compound	system	functional	remark	upper bound on log10(k_∞/cm³ molecule⁻¹ s⁻¹) at 100 °C	upper bound on log10(k_∞/cm³ molecule⁻¹ s⁻¹) at 200 °C	upper bound on log10(k_∞/cm³ molecule⁻¹ s⁻¹) at 300 °C	upper bound on log10(k_∞/cm³ molecule⁻¹ s⁻¹) at 400 °C
ZrCl4 + AlH3 → ZrHCl3 + AlH2Cl (gas-phase ligand exchange)	-	collision-limit rate theory on ωB97M-V//ωB97X-D3(BJ)	not checked against measurements; no saddle was found, and the real rate may be far lower	-12.4	-11.4	-10.8	-10.3
TiBr4 + AlH(CH3)2 → TiHBr3 + Al(CH3)2Br (gas-phase ligand exchange)	-	collision-limit rate theory on PW6B95-D3(BJ)//ωB97X-D3(BJ)	not checked against measurements; no saddle was found, and the real rate may be far lower	-9.8	-9.6	-9.6	-9.5
SiH3 + HBr abstraction channel of the gas-phase Br + SiH4 reaction	-	collision-limit rate theory on PBE0-D3(BJ)//ωB97X-D3(BJ)	no saddle was found, and the real rate may be far lower	-9.4	-9.3	-9.3	-9.2
reaction of MoCl5 with HCOOH to form Mo(HCOO)Cl4 and HCl in the gas phase	-	collision-limit rate theory on CCSD(T)//ωB97X-D3(BJ) (ωB97X-V for some structures)	the same calculation in ωB97M-V missed its lab check on rates; no saddle was found, and the real rate may be far lower	-9.5	-9.5	-9.6	-9.6
gas-phase insertion pathway from ScCl3 + SiCl2 to Sc(SiCl3)Cl2	-	collision-limit rate theory on r²SCAN-D4//ωB97X-D3(BJ)	the same calculation in ωB97M-V missed its lab check on rates; no saddle was found, and the real rate may be far lower; may be far slower at low pressure	-9.5	-9.5	-9.5	-9.4
reaction of InF3 with N2H4 to form In(NH2NH)F2 and HF in the gas phase	-	collision-limit rate theory on ωB97M-V//ωB97X-D3(BJ)	this method missed its lab check on rates; no saddle was found, and the real rate may be far lower; the pair may be trapped as a complex	-13.5	-12.6	-11.9	-11.5
the gas-phase ligand exchange TiF4 + AlH(CH3)2 → TiHF3 + Al(CH3)2F	-	collision-limit rate theory on ωB97M-V//ωB97X-D3(BJ)	not checked against measurements; no saddle was found, and the real rate may be far lower	-9.5	-9.4	-9.4	-9.4
gas-phase reaction SiCl3(CH2CH2CH3) + Si(O)(OSiH3)2 → SiCl(OSiH3)2(OSiCl2(CH2CH2CH3))	second reactant: a molecular model of a silanone, which is an Si=O; surface modeled: silica	collision theory for hard spheres 5 Å across	not checked against measurements; no saddle was found, and the real rate may be far lower	-9.6	-9.5	-9.5	-9.5
the gas-phase ligand exchange RhCl(PF3)2 + AlH3 → RhH(PF3)2 + AlH2Cl	-	collision theory for hard spheres 5 Å across	not checked against measurements; no saddle was found, and the real rate may be far lower; the pair may be trapped as a complex	-9.4	-9.3	-9.3	-9.2
reaction of GaF3 with CH3OH to form Ga(CH3O)F2 and HF in the gas phase	-	collision-limit rate theory on PBE0-D3(BJ)//ωB97X-D3(BJ)	the same calculation in ωB97M-V missed its lab check on rates; no saddle was found, and the real rate may be far lower; the pair may be trapped as a complex	-11.7	-11.2	-10.8	-10.6
TiCl4 + AlH3 → TiHCl3 + AlH2Cl (gas-phase ligand exchange)	-	collision-limit rate theory on PBE0-D3(BJ)//ωB97X-D3(BJ)	not checked against measurements; no saddle was found, and the real rate may be far lower	-9.8	-9.5	-9.4	-9.3
gas-phase insertion pathway from In(CH3)3 + SiF2 to In(SiF2CH3)(CH3)2	-	collision theory for hard spheres 5 Å across	not checked against measurements; no saddle was found, and the real rate may be far lower; may be far slower at low pressure	-9.5	-9.4	-9.4	-9.4